Simulation summary

Task: estimate the DFT (r2SCAN) result for orthorhombic Fe₂PdO in Ima2, orthorhombic.
Answer: average Bader volume of Fe 10.9 Å³, average Bader volume of Pd 18.9 Å³ and average Bader volume of O 10.9 Å³

Q: What does DFT (r2SCAN) give for monoclinic Ru₂Rh₃Pt₄ in C2/m, monoclinic?
A: The average Bader volume of Ru is 13.0 Å³, the average Bader volume of Rh is 13.5 Å³ and the average Bader volume of Pt is 15.7 Å³.

Task: estimate the DFT (r2SCAN) result for La2Ag3In4Ga in P-4m2.
Answer: average Bader volume of La 25.4 Å³, average Bader volume of Ag 24.2 Å³, average Bader volume of In 24.3 Å³ and average Bader volume of Ga 21.9 Å³

Q: What does DFT (r2SCAN) give for tetragonal LaAgAuGe₂ in I4̄m2, tetragonal?
A: The average Bader volume of La is 22.6 Å³, the average Bader volume of Ag is 19.1 Å³, the average Bader volume of Au is 23.3 Å³ and the average Bader volume of Ge is 19.6 Å³.

Q: What does DFT (r2SCAN) give for SrMg4Ni in Pmma?
A: The average Bader volume of Sr is 23.3 Å³, the average Bader volume of Mg is 17.1 Å³ and the average Bader volume of Ni is 52.3 Å³.

Q: What does DFT (r2SCAN) give for cubic ordered Sr₀.₂₅Ca₀.₇₅F₂ in Pm3̄m, cubic?
A: The average Bader volume of Sr is 15.5 Å³, the average Bader volume of Ca is 11.5 Å³ and the average Bader volume of F is 14.8 Å³.

Q: What does DFT (r2SCAN) give for tetragonal Ba₂Zn₅In₃ in P4̄m2, tetragonal?
A: The average Bader volume of Ba is 27.8 Å³, the average Bader volume of Zn is 21.3 Å³ and the average Bader volume of In is 28.6 Å³.

Task: estimate the DFT (r2SCAN) result for rhombohedral Ba₂Cu₅Zn₁₂ in R3̄m, rhombohedral.
Answer: average Bader volume of Ba 24.8 Å³, average Bader volume of Cu 14.0 Å³ and average Bader volume of Zn 16.1 Å³

Q: What does r2SCAN+U give for monoclinic KCu₂H₃P₂O₈F₂ in C2/m, monoclinic?
A: The average Bader volume of K is 18.9 Å³, the average Bader volume of Cu is 9.2 Å³, the average Bader volume of H is 2.0 Å³, the average Bader volume of P is 2.9 Å³, the average Bader volume of O is 14.7 Å³ and the average Bader volume of F is 15.9 Å³.

Task: estimate the DFT (r2SCAN) result for monoclinic Pd₄AgBi in C2/m, monoclinic.
Answer: average Bader volume of Pd 16.6 Å³, average Bader volume of Ag 15.7 Å³ and average Bader volume of Bi 18.9 Å³

Task: estimate the r2SCAN+U result for triclinic ZnNi₃B₄O₁₀ in P1, triclinic.
Answer: average Bader volume of Zn 8.9 Å³, average Bader volume of Ni 8.9 Å³, average Bader volume of B 1.5 Å³ and average Bader volume of O 12.8 Å³

Q: What does DFT (r2SCAN) give for monoclinic Y₅ScP₆ in C2/m, monoclinic?
A: The average Bader volume of Y is 14.9 Å³, the average Bader volume of Sc is 11.2 Å³ and the average Bader volume of P is 30.3 Å³.